crystal; space group; system; method; remark; result
gas-phase ion-pair formation e⁻ + SbMe2(NCO) → SbMe(NCO)⁺ + CH3⁻ + e⁻; -; -; PBE0-D3(BJ)//ωB97X-D3(BJ); not checked against measurements; thermochemical threshold energy at 0 K 10.32 eV
amorphous SiO2 on amorphous InGaZnO4 (model 2); -; mean line of the regular O atoms inside the amorphous SiO2 in a stack; PBEsol ΔSCF on HSE06 geometries; "one small model of the interface; includes this model's interface dipole"; core-level O 1s binding-energy shift (relative to the mean line inside the amorphous InGaZnO4) 1.73 eV
amorphous phase of InGaZnO₄ (270 K/ps quench); -; "Ga atom (with a share of the trapped electrons; neighbours O at 1.84, 1.88 and 1.97 Å; nearest metal Zn at 2.52 Å; 1.47 Å from the defect) at an O vacancy (charge 0; the missing O was bonded to 1 Ga and 2 Zn; nearest metals Ga at 1.5 Å, Zn at 1.7 Å, Zn at 1.9 Å, Ga at 2.7 Å and Ga at 2.7 Å)"; r2SCAN; "such values missed their lab check; a learned potential made the glass; includes a lasting rearrangement of the glass; the sign means little, as η is near 1"; "quadrupole coupling C_Q of ⁷¹Ga -15.3 MHz; field-gradient asymmetry η 0.91"
α-quartz SiO2; P3221; Mg on Si's site next to interstitial H, net spin 1 μB at charge -2 and 0 μB at charge -3; HISS; "one charge is never the lowest (negative U); the pair isn't bound at some charges; an unsure charge correction; one vibration describes it poorly; such barriers missed their lab check, and real ones can be far lower"; "classical capture barrier from the configuration-coordinate curves (electron capture at charge -2) 0.77 eV; Marcus capture barrier (electron capture at charge -2) 0.16 eV; Marcus capture barrier (hole capture at charge -3) 1.00 eV"
fluorinated α-Al2O3(0001), with 15.3 F per nm²; -; reaction Al(OCH3)* + F* + Si(CH3)3(OCH3)(g) → Al(OCH3)2* + SiF(CH3)3(g) at a top Al atom (originally bonded to 3 O and 3 F), 1.37 nm² cell; ωB97M-V//r2SCAN+rVV10; "not checked against measurements; a state may be metastable"; reaction energy of the ligand's uptake -0.30 eV
P in place of one Si atom 0.6 Å below the Si-terminated C54-TiSi2(111) surface; -; axes a < b < c; rev-vdW-DF2; "this method missed its lab check on pure metals; the clean surface is partly reconstructed"; "substitution energy (P taken from gaseous PH3 minus 3/2 H2, Si returned to solid Si) -1.07 eV; segregation energy (from the like site 4.4 Å deep, negative if this site is favored) -0.41 eV"
tetragonal (P42/nmc) HfO2 with Sc on 6.25% of the cation sites and compensating vacancies on 1.56% of the O sites; -; clamped to the polar phase's (001) plane at -3% biaxial strain, in its own lowest orientation, one quasi-random Hf30Sc2O63 cell; r2SCAN+rVV10; -; "effective coordination number of Sc 6.4; mean bond length of Sc 2.145 Å; effective coordination number of Hf 6.6; mean bond length of Hf 2.123 Å; effective coordination number of O 3.4; mean bond length of O 2.124 Å"
MgO; Fm3̄m; H in an interstitial position next to a Mg-site vacancy, charge -1, atom: O with 1 H at 0.99 Å and 5 Mg at 2.16 to 2.23 Å, 1.0 Å from the defect; r2SCAN; -; "Bader charge of O (ground state) -1.57 e; change in the Bader charge of O (from the perfect crystal) 0.10 e"